Calculated properties

1. Ca-Sc-Os compound Ca3Sc2Os [P4/mmm]: PBEsol compression modulus 43 GPa
2. LuScO2 (lutetium scandium oxide) [R-3m]: PBEsol compression modulus 131 GPa
3. KRb3Mg4Bi4 [I4mm]: PBEsol compression modulus 20 GPa
4. Ta-Cr compound Ta3Cr [P4/mmm]: r2SCAN (remark: doubtful: a missing or small moment may come from starting with too little spin, or none) compression modulus 211 GPa
5. VIn2AsO8 [Amm2]: PBEsol compression modulus 78 GPa
6. Cu2NiPbO4 (copper nickel lead oxide) [P2/m]: PBEsol (remark: not the ground state) compression modulus 123 GPa
7. V3PtN (vanadium platinum nitride) [Pmmm]: PBEsol compression modulus 255 GPa
8. CaZnGa [P63/mmc]: HSEsol compression modulus 49 GPa
9. Ti-Mo-Al compound Ti4MoAl [P4/mmm]: PET-MAD-S 1.6 (machine-learned potential) (remark: doubtful: the cell is unstable against strain in DFT) compression modulus 120 GPa
10. CsCu2BiCl6 (cesium copper bismuth chloride) [R-3]: LDA compression modulus 22 GPa
11. KAg3SnSe4 [P-43m]: GAM compression modulus 16 GPa
12. RuRh3 [I4/mmm]: PBEsol compression modulus 309 GPa
13. Cu2SnBr6 (copper tin bromide) [R-3]: LDA compression modulus 22 GPa
14. ZnTl2SnSb4 [I-42m]: PBEsol compression modulus 41 GPa
15. Cs2Pb2O3 (cesium lead oxide) [R-3m]: MACE-MPA-0 (machine-learned potential) compression modulus 23 GPa
16. Rh-Cu-Al compound Rh3CuAl2 [P4/mmm]: MACE-MPA-0 (machine-learned potential) compression modulus 190 GPa
17. Ca-Cu-In compound Ca2Cu2In [Immm]: PET-OMat-S (machine-learned potential) compression modulus 47 GPa
18. HfTa2SiC4 [P3m1]: PBEsol compression modulus 200 GPa
19. SrBe2P2 (strontium beryllium phosphide) [I4/mmm]: PET-OMat-S (machine-learned potential) compression modulus 65 GPa
20. Ti-Au compound Ti2Au [I4/mmm]: PET-OMat-S (machine-learned potential) compression modulus 128 GPa
21. NaAgAlF6 (sodium silver aluminum fluoride) [C2]: PBEsol compression modulus 33 GPa
22. HfNb2TaC4 (hafnium niobium tantalum carbide) [P2/m]: PET-OMat-S (machine-learned potential) compression modulus 277 GPa
23. Mg5STe4 [R3m]: PET-MAD-S 1.6 (machine-learned potential) compression modulus 38 GPa
24. HgCdSSe [P63mc]: Stillinger-Weber (force field) compression modulus 59 GPa
25. Ag2Sc2Ba2Te5Se [Amm2]: PBEsol compression modulus 45 GPa
26. Ca2CuO2Br [R-3m]: PET-OMAD-S+D3(BJ) (machine-learned potential) compression modulus 67 GPa
27. KHTe [P21/m]: r2SCAN compression modulus 12 GPa
28. ZnHgCd2Te2SeS [Pmm2]: SevenNet-l3i5 (machine-learned potential) compression modulus 41 GPa
29. Hg4CdS3Te2 [R3m]: PET-MAD-S 1.6 (machine-learned potential) compression modulus 45 GPa
30. BaHfAs2 (barium hafnium arsenide) [P63/mmc]: PET-OMat-S (machine-learned potential) compression modulus 64 GPa
31. KRbNa2S2 (potassium rubidium sodium sulfide) [P4mm]: PBEsol compression modulus 25 GPa
32. Hf-Nb-Rh-Zn compound Hf2NbRh6Zn3 [Immm]: PET-OMat-S (machine-learned potential) compression modulus 185 GPa